First-principles data

tetragonal OZr2 (P42/mnm) was studied in HSE12s, where its calculated energy band gap equals 0.0 eV.

Within r2SCAN meta-GGA, a (11-20) film of LaFe2Si (about 8 Å thick (on the ordered crystal's own axes), with Ni for the outermost Fe) is found to have a net magnetic moment μ of 0.6 μB/atom.

A neutral O monovacancy (V_O) in rhombohedral C2CrO6Tl (R-3) (30-atom cell) was studied in HSE06 hybrid DFT, where its calculated largest spacing between adjacent energy levels near the Fermi level equals 3.659 eV, its calculated E_LUMO − E_HOMO equals 3.659 eV, its net spin magnetic moment per cell equals 9 Bohr magnetons and its maximum local spin moment equals 2.688 Bohr magnetons.

Within PBEsol+DMFT, substitutional Br on the O site (Br_O) (4-fold site) in alpha-O8V2Zn3 (1 in 16) is found to have a maximum PM-phase persistent d-shell moment of 0.995 Bohr magnetons and a largest unscreened (instantaneous) d-shell local moment of 1.637 Bohr magnetons.